First-principles data

* Al$_2$BaO$_7$Sb$_2$ in R32, No. 155, $\mathrm{V_{O}}$, site 18f at -0.0 0.59 0.07: r²SCAN with HSE06 band edges no-phonon line energy for electron trapping by the defect in charge state +1 2.65 eV, relaxation energy E$_{rel}$ (electron capture, initial charge +1) 0.91 eV, avg. phonon energy (e⁻ capture at q = +1) 56 meV, lower bound on the HR factor for electron capture at charge +1 16.1, classical CC-diagram barrier to nonradiative electron trapping by a defect of charge +1 0.83 eV, emission peak energy for radiative electron capture in charge state +1 1.74 eV